GGA-PBEsol run on orthorhombic AuSrSi₃ (No. 42) finished: DOS within ~0.4 eV of EF = 0.255 states/eV per atom
r²SCAN+rVV10 run on tetragonal SnGaCo₂Fe₈ (No. 139) finished: DOS within ~0.4 eV of EF = 0.621 states/eV per atom, near-EF spin polarization = -50.58 %, maximum site-projected spin moment = 2.942 μB
GGA-PBEsol run on orthorhombic Rh₆Lu₂YCa₃ (No. 65) finished: DOS within ~0.4 eV of EF = 0.381 states/eV per atom
HSE run on monoclinic In₃AlN₂PAs (No. 8) finished: DOS within ~0.4 eV of EF = 0.070 states/eV per atom, alloy formation enthalpy from the Cm parent compounds In₄N₂PAs and Al₄N₂PAs = -45.07 meV atom⁻¹
SOGGA run on orthorhombic RuMnNbTi (No. 35) finished: DOS within ~0.4 eV of EF = 0.388 states/eV per atom
r²SCAN+rVV10 run on tetragonal Ga₄Ti₃HfSb₄ (No. 107) finished: DOS within ~0.4 eV of EF = 0.731 states/eV per atom
r²SCAN run on hexagonal NiFeAs (No. 189) (remark: not the ground state) finished: DOS within ~0.4 eV of EF = 0.598 states/eV per atom, near-EF spin polarization = -27.45 %, maximum site-projected spin moment = 2.893 μB
MS-PBEl run on hexagonal Al₃AuAgSr (No. 194) finished: DOS within ~0.4 eV of EF = 0.311 states/eV per atom, alloy formation enthalpy from the P6/mmm parent compounds SrAg₂Al₃ and SrAu₂Al₃ = 0.762 meV atom⁻¹